DFT results

Calculations on Al on In's site next to Al on In's site in bixbyite In2O3 in Ia-3 (charge +1, spin 1/2, on the In site with 6 O at a mean 2.18 Å and the In site with 6 O at a mean 2.19 Å, about C1 symmetry, nucleus: In with 6 O at 2.17 to 2.22 Å, 3.88 Å from the atom with the most spin) with DD-PBE0 on HSE06 geometries (remark: the isotropic part lacks core polarization) yield an isotropic ¹¹⁵In hyperfine coupling a of -47.9 MHz and an axial ¹¹⁵In hyperfine coupling b (A∥ = a + 2b) of 2.03 MHz.